Q: What does HISS give for the Ag-Al compound Ag₇Al in Fm3̄m (remark: doubtful)?
A: The electronic density of states near the Fermi level (within about 0.4 eV) is 0.190 states/eV per atom.

Task: estimate the WC result for niobium substituting for cadmium in chalcopyrite cadmium germanium arsenide (site fraction 1/10) (remark: doubtful: it includes the strain energy of another functional's geometry).
Answer: energy of substitution 1.6 eV

Task: estimate the r2SCAN+SOC result for HfPo in P6₃/mmc (remark: doubtful: it includes the strain energy of another functional's geometry).
Answer: formation energy from the elements 0.0 eV atom⁻¹

Task: estimate the r²SCAN result for the (112̄0) surface of Ga₃InN₂As₂ in P3m1 (5.4 Å thick film) (remark: doubtful: the cells may differ in a second way, such as a distortion that only some of them made, so their differences needn't come from the stated change).
Answer: specific surface energy 0.2 J/m2

Task: estimate the r2SCAN-L result for the Ca-La-Ni compound Ca₃LaNi₈ in R3m.
Answer: electronic density of states near the Fermi level (within about 0.4 eV) 0.772 states/eV per atom

Q: What does PBEsol give for the (10-10) surface of CrRh2 in P63/mmc (9.2 Å film) (remark: doubtful)?
A: The mean nearest-neighbour distance is 2.463 angstrom, the distance between the top and bottom atomic planes of the slab is 8.162 angstrom and the minimum interatomic distance is 2.422 angstrom.

Task: estimate the r2SCAN+SOC result for the (101) surface of Mg-La-Cu compound MgLa₄Cu in P4/mmm (10.6 Å thick film) (remark: doubtful: it includes the strain energy of another functional's geometry).
Answer: specific surface energy 0.8 J/m2

Q: What does r²SCAN give for the (110) surface of W-Rh-Pt-Ni compound WRhPt₃Ni in Cmcm (8.1 Å thick film)?
A: The specific surface energy is 2.3 J/m2.

Task: estimate the rMGGAC result for RuPtP (ruthenium platinum phosphide) in F4̄3m.
Answer: electronic density of states near the Fermi level (within about 0.2 eV) 0.322 states/eV per atom and mean Fermi velocity ⟨v_F⟩ 8.898 10⁵ m/s

Q: What does vdW-DF3-opt2 give for the (010) surface of Sc₄BBrCl₄ in C2/m (5.3 Å thick film)?
A: The electronic density of states near the Fermi level (within about 0.2 eV) is 0.767 states/eV per atom.

Q: What does r2SCAN+D3(BJ) give for the (010) surface of Ba₃MgGe₂ (barium magnesium germanide) in Ibam (7.7 Å thick film)?
A: The ionisation energy is 1.8 eV.

Q: What does HSE06 give for tin substituting for bismuth (site 2 of 2) in CaBi₂ZrO₆ (calcium bismuth zirconium oxide) in R3 (site fraction 1/8)?
A: The theoretical largest E_g near the Fermi energy is 1.786 eV, the theoretical gap between the highest occupied and lowest unoccupied levels is 1.413 eV, the net magnetic moment of the simulation cell (spin only) is 1 μB and the maximum local spin moment is 0.195 μB.